Calculated properties

amorphous Al₂O₃ with 7.2 OH/nm², reaction C4H4N* + H2 → pyrrole + H* at a full inhibitor layer of pyrrole (bound by pyrrole + OH* → C4H4N* + H2O; 2.7 per nm²), 1.11 nm² cell, gas at 10 Pa
functional: transition-state theory on rev-vdW-DF2//r2SCAN+rVV10
remark: r2SCAN+rVV10 missed its lab check on layers' densities and losses; a higher saddle may lie on the way; one patch of a glass that a learned potential made; the slab has a lower form
log10(r_net / s⁻¹) per site at 150 °C, competing reactions neglected: -18.4
log10(r_net / s⁻¹) per site at 250 °C, competing reactions neglected: -14.4
log10(r_net / s⁻¹) per site at 350 °C, competing reactions neglected: -11.7
log10(r_net / s⁻¹) per site at 450 °C, competing reactions neglected: -9.8

Si(100)-(2×1) slab with one H per dimer atom, after 2.5 HF molecules per nm² are adsorbed, removal of one surface atom as SiF2(g), 1.18 nm² cell
functional: RPBE//r2SCAN+rVV10
remark: not checked against measurements; a rebuilt layer, which a real surface needn't reach; an upper bound
removal energy at the easiest site found, with any ligands taken from the surface: 1.19 eV

amorphous 2:1:1 indium-gallium-zinc oxide, O atom (bonded to 2 In and 1 Zn; 3.33 Å from the defect) at an O vacancy holding one H (charge +1; as H on metal; the missing O was bonded to 1 In, 1 Ga and 2 Zn; nearest metals In at 1.9 Å, Zn at 2.0 Å, Zn at 2.1 Å, Ga at 2.2 Å and Ga at 3.6 Å)
functional: LAK on r2SCAN geometries
remark: such values missed their lab check; a learned potential made the glass
¹⁷O quadrupole coupling constant (C_Q): 4.22 MHz

Σ99 (771)[1-10] symmetric tilt grain boundary in fcc Cu
functional: LAK + Landauer transport
remark: the same calculation in r2SCAN missed its lab check; may depend on the cell's size
RA product: 0.0835 fΩ m²
electron reflection coefficient R (mean): 8.88 %
Landauer conductance per unit cross-sectional area: 1.064 ×10¹⁵ S/m²

Mo₃Al₈ [C2/m], interstitial C (Cᵢ), cell with β = 101°
functional: LAK + defect scattering theory
remark: not checked against measurements; only the initial slope, as a whole at.% may add far less; may not be converged with the cell's size
Δρ0,avg/c in the dilute limit: 10600 μΩ cm per at.%

gas-phase dissociation AlMeEt⁺ → AlMe + C2H5⁺
functional: ωB97M-V//ωB97X-D3(BJ)
remark: not checked against measurements
energy of dissociation at 0 K: 3.56 eV

amorphous Ga-Zn-O with Ga:Zn = 2:1, O atom (neighbours Ga at 1.83 Å (which has 4 O), Ga at 1.84 Å (3 O), Zn at 2.07 Å (5 O); 3.01 Å from the defect) at an O vacancy (charge +1; the missing O was bonded to 3 Ga; nearest metals Ga at 1.8 Å, Ga at 1.8 Å, Ga at 2.6 Å, Ga at 3.5 Å and Ga at 3.5 Å)
functional: HSE06 on r2SCAN geometries
remark: a learned potential made the glass; this form is never the stable one in HSE06
site-projected s spin magnetisation (PAW sphere): 0.006 electrons
l = 1 projected spin population in the atom's PAW augmentation sphere: 0.051 electrons

amorphous Ga2O3, O atom (neighbours Ga at 1.88 Å (which has 4 O), Ga at 1.89 Å (3 O), Ga at 1.92 Å (4 O); 2.89 Å from the defect) at an O vacancy (charge +1; the missing O was bonded to 3 Ga; nearest metals Ga at 1.8 Å, Ga at 1.8 Å, Ga at 1.9 Å, Ga at 3.4 Å and Ga at 3.5 Å)
functional: HSE06 on r2SCAN geometries
remark: a learned potential made the glass; this form is never the stable one in HSE06
site-projected s spin magnetisation (PAW sphere): 0.007 electrons
l = 1 projected spin population in the atom's PAW augmentation sphere: 0.058 electrons

reaction SiH4* → SiH3* + H* on Ni/Si-terminated NiSi(111) precovered with 1.9 acac per nm², 1.54 nm² cell, acac: acetylacetonate
functional: harmonic transition-state theory on r2SCAN+rVV10//rev-vdW-DF2
remark: the same calculation in rev-vdW-DF2 missed its lab check on clean surfaces' barriers
log10(kf/s⁻¹) at 200 °C: 9.9
log10(kf/s⁻¹) at 300 °C: 10.2
log10(kf/s⁻¹) at 400 °C: 10.3
log₁₀(k_−1/s⁻¹), reverse step, per site with θ = 1 for each reacting adsorbate, T = 300 °C: 0.6
log10 γ (reaction probability per gas-phase collision with the surface, no blocking by the layer, 300 °C): -1.4

Si-O bond breaking by OH⁻(aq) in SiO₂ modeled as a SiF₃-OSi(OSiH₃)₃ cluster, 3 further explicit waters, etchant at 1 mol/L, an alternative to the lowest path found, associative path
functional: ωB97M-V/SMD//B3LYP-D4
remark: this method missed its lab check; rough, as a constrained structure stands in for a saddle; the vibrations don't confirm a saddle
Gibbs energy of activation at 25 °C taken as the largest increase from the reactants or any preceding minimum: 71.0 kJ mol⁻¹

formation of SiF₄ and H₂SO₄ from HF and SiF₃(OS(O)₂(OH)) in an aqueous medium, undissociated molecules at 1 mol/L in pure water, no explicit solvent
functional: LC-ωPBE-D3(BJ)/SMD//B3LYP-D4
remark: checked against only a few measurements; the continuum hydrates HF too weakly
Gibbs free energy change for the reaction at 25 °C: -58.8 kJ mol⁻¹

gas-phase EI fragmentation FeBr(CO) + e⁻ → [Fe(CO)]⁺ + Br + 2e⁻
functional: r2SCAN-D4//ωB97X-D3(BJ)
remark: not checked against measurements
thermochemical threshold at 0 K: 11.37 eV

amorphous 1:4:1 indium-gallium-zinc oxide, Ga atom (bonded to 5 O; to 4 O without the defect; 3.82 Å from the defect) at an O vacancy holding one H (charge -1; as H on metal; the missing O was bonded to 1 In and 2 Ga; nearest metals Ga at 1.4 Å, In at 1.9 Å, Ga at 2.1 Å, In at 3.4 Å and Ga at 3.5 Å)
functional: DFT (r2SCAN)
remark: such values missed their lab check; a learned potential made the glass; metals trap two of the electrons, and in HSE06 such forms are almost never as stable as charge +1; the sign means little, as η is near 1
gallium-71 quadrupolar coupling C_Q: -10.6 MHz
asymmetry ηQ of the quadrupole coupling tensor: 0.98

conversion of CH₃C(O)OOH and SiH(SiH₃)₂(OSiH₃) to CH₃COOH and Si(OH)(SiH₃)₂(OSiH₃) in an aqueous medium, undissociated molecules at 1 mol/L in pure water, no explicit solvent
functional: LC-ωPBE-D3(BJ)/SMD//B3LYP-D4
remark: checked against only a few measurements
Gibbs free energy change for the reaction at 25 °C: -435.4 kJ mol⁻¹

B-tantalum(V) oxide, interstitial Cu (Cuᵢ), in the growth that favours it most, with chemical potentials relative to the elements of 0 eV for Cu
functional: r2SCAN with HSE06 band edges
remark: a lower state may be missing; not checked against measurements
formation energy (charge +3, Fermi level at VBM): -5.75 eV
formation energy (charge +2, Fermi level at VBM): -4.43 eV
formation energy (charge +1, Fermi level at VBM): -2.03 eV
formation energy with the Fermi level at midgap: 0.31 eV

the gas-phase dissociative ionization e⁻ + Ge(O)H → GeO + H⁺ + 2 e⁻
functional: B2GP-PLYP-D3(BJ)//ωB97X-D3(BJ)
remark: not checked against measurements
thermochemical threshold at 0 K: 13.98 eV

a-SiOCN (11 at.% H, Si₄₀O₄₀N₁₈C₁₀H₁₄ supercell), one N2 molecule, at one cell's bottleneck, in a ring of 8 Si, 1 C, 2 N and 5 O atoms, centred 2.14 Å from the nearest atom of the undisturbed glass, closest contact N to H 2.38 Å, at the transition state
functional: r2SCAN+rVV10
remark: the glass is a bond-switching model; for the intact gas, which may also react with the glass
net Bader charge on the molecule: -0.03 e
separation of the bonded atoms in the molecule: 1.112 Å
displacement of the most displaced atom of the amorphous host: 0.25 Å
E_strain (glass): 0.10 eV

NiCl + O⁺ + 2e⁻ channel in the electron ionization of gas-phase NiOCl
functional: B2GP-PLYP-D3(BJ)//ωB97X-D3(BJ)
remark: not checked against measurements; spin-contaminated; an electronic state is unsure
thermochemical threshold at 0 K: 17.26 eV

one Zr atom on a free-standing trigonal-prismatic (1H) MoS₂ monolayer missing one S atom from its upper face
functional: r2SCAN+rVV10
remark: not checked against measurements
energy barrier for penetration through the sheet from above, measured from the landing site: 5.41 eV
energy barrier for penetration through the sheet from below, measured from the landing site: 2.34 eV

CH3NH2 adsorbed on Al/Ni-terminated NiAl(110)
functional: RPBE//rev-vdW-DF2
remark: the same calculation in rev-vdW-DF2 missed its lab check on binding energies
adsorption Gibbs free energy ΔG_ads(T, p) at T = 200 °C and p = 10 Pa, harmonic approximation: 0.73 eV
adsorption Gibbs free energy ΔG_ads(T, p) at T = 300 °C and p = 10 Pa, harmonic approximation: 0.97 eV
adsorption Gibbs free energy ΔG_ads(T, p) at T = 400 °C and p = 10 Pa, harmonic approximation: 1.21 eV

gas-phase reaction In(NH2)(NMe2)2 → In(NH2)(NMe2) + NMe2
functional: ωB97M-V//PBE0-D3(BJ)
remark: not checked against measurements
bond dissociation enthalpy, ΔH_298: 236.0 kJ mol⁻¹
Gibbs free energy change of the reaction at 298 K and 1 bar: 185 kJ mol⁻¹
Gibbs free energy change of the reaction at 500 K and 1 bar: 147 kJ mol⁻¹
Gibbs free energy change of the reaction at 700 K and 1 bar: 110 kJ mol⁻¹

Hf(NH₂)I* + H* → Hf(NH₂)* + HI* step on the (100) surface of HfN with mixed Hf/N termination
functional: harmonic transition-state theory on rev-vdW-DF2
remark: this method missed its lab check on barriers; the program warned about an electronic state; close to its periodic image, so may depend on the cell's size; freeing the products takes more than this barrier; probably too high; only an estimate, as no saddle converged; a reactant or product has no intact minimum
log10 of the forward rate constant in site⁻¹ s⁻¹ at 200 °C and unit coverages: -14.5
log10 of the forward rate constant in site⁻¹ s⁻¹ at 300 °C and unit coverages: -9.5
log10 of the forward rate constant in site⁻¹ s⁻¹ at 400 °C and unit coverages: -6.0

O(2×1)/Mo(110) with threefold-hollow adsorption at θ_O = 0.5, O atom (bonded to C, and to 2 Mo of the surface) of intact adsorbed acetic acid, coverage 0.89 per nm²
functional: PBEsol ΔSCF on r2SCAN+rVV10 geometries
remark: not checked against measurements
O 1s binding energy shift relative to O bonded to C in gas-phase AcOH (work function of the adsorbate-free surface added): -0.14 eV

diamond-cubic Ge [Fd-3m], Pd on Ge's site, neutral, 1e20 defects/cm³
functional: r2SCAN + T-matrix and Boltzmann transport
remark: this method missed its lab check; the change in the bonds probably reaches beyond the atoms calculated; rough, as its electronic state depends on the k-points; rough, as an atom is too loosely held to be harmonic; rough, as its distortion may be an artifact of one k-point
thermal conductivity (lattice part, 200 K): 21.6 W/m-K
thermal conductivity (lattice part, 400 K): 15.4 W/m-K
thermal conductivity (lattice part, 600 K): 11.9 W/m-K

Ir(111), with a quarter layer of O in fcc hollows (2×2), Al atom (in C4H10AlO; bonded to O and C, and to O and Ir of the surface) of reacted AlMe2(OiPr) (split into C4H10AlO (on Ir and O) and CH3 (on O)), coverage 0.98 per nm²
functional: PBEsol ΔSCF on r2SCAN+rVV10 geometries
remark: its lab check passed, but had no case like this; its calibration, in a metal, may not carry over; other products may be lower
Al 2p3/2 binding energy (referenced to the Fermi level, calibrated to one measured line): 72.45 eV

H–Si bond scission in adsorbed SiH to give adatoms on oxygen-precovered Ru(0001) (11.8 O atoms/nm²), 1.02 nm² cell
functional: harmonic transition-state theory on RPBE//rev-vdW-DF2
remark: the barrier may be too high, as the path starts above the reactants' lowest state
log10(kf/s⁻¹) at 200 °C: 6.3
log10(kf/s⁻¹) at 300 °C: 7.6
log10(kf/s⁻¹) at 400 °C: 8.5
log₁₀(k_−1/s⁻¹), reverse step, per site with θ = 1 for each reacting adsorbate, T = 300 °C: 11.6

NH₂⁻ + GeH₂(NH₂) fragmentation channel in DEA to gaseous GeH₂(NH₂)₂
functional: ωB97M-V//ωB97X-D3(BJ)
remark: not checked against measurements
thermochemical threshold at 0 K: 2.90 eV

MgSiO₃ with an amorphous structure, reaction Si-O + NH3 → Si-NH2 + H-O of one molecule with one Si-O bond, at one 1.65 Å bond picked for a low transition state, with the attacked Si bonded to 4 O, and the leaving O to 1 Si and 2 Mg at angles of 93° and 113° to the bond
functional: r2SCAN+rVV10
remark: a learned potential made the glass; other bonds change too
zero-point vibrational energy correction for the pre-reactive complex with respect to the separated molecule and glass: 0.13 eV
reaction-energy zero-point correction ΔZPE (free gas and pristine glass as reference): 0.10 eV

the reaction RhF6* + B* → RhF5* + BF* on Rh(111)
functional: optB88-vdW//rev-vdW-DF2
remark: this method puts whole depositions too far uphill
ΔE of reaction with adsorbates at infinite separation: -3.19 eV

beta-trisilicon tetranitride, substitutional P impurity at the Si site adjacent to a substitutional Mg impurity at the Si site (P_Si–Mg_Si), charge 0, C1 symmetry, atom: the defect's P, with 4 N as neighbours
functional: DFT (r2SCAN)
Einstein wavenumber ν̃_E in the stiffest direction with the remaining atoms held fixed: 737 1/cm
ν̃_E (intermediate-stiffness axis, all other atoms fixed): 613 1/cm
Einstein wavenumber along the softest principal axis (all other atoms fixed): 563 1/cm

(Mg, Ti)-codoped w-AlN with Mg on 8.33% and Ti on 8.33% of cation sites, (0001) film at +2% biaxial strain, one quasi-random Al40Mg4Ti4N48 cell
functional: r2SCAN+rVV10
effective coordination of Al atoms: 4.0
mean bond length at Al sites: 1.908 Å
effective coordination of Mg atoms: 4.0
mean bond length at Mg sites: 2.068 Å
effective coordination of Ti atoms: 3.9
mean bond length at Ti sites: 1.939 Å

clean (100) surface of CoO, reaction Co* + NbF5(g) → [1 Nb in Co's place, with 3 F adsorbed]* + CoF2(g) at a top Co atom (originally bonded to 5 O), 1.42 nm² cell
functional: RPBE//r2SCAN+rVV10
remark: not checked against measurements; its electronic state is in doubt
reaction energy for the conversion step: 0.74 eV